Calculated properties

With HSE06, we obtain for Sr₂CaI₆ in P6̄2m, no. 189 (remark: doubtful: it includes the strain energy of another functional's geometry) a ΔH_mix relative to SrI₂ (P6̄2m) and CaI₂ (P6̄2m) of -6.679 meV atom⁻¹.